## MgRuGa5 in P4/mmm
r²SCAN results
density of states at the Fermi level: 0.28 per eV per atom

## Ti3FeRh2Al3 in P-62m, no. 189
r²SCAN results
density of states at the Fermi level: 0.38 per eV per atom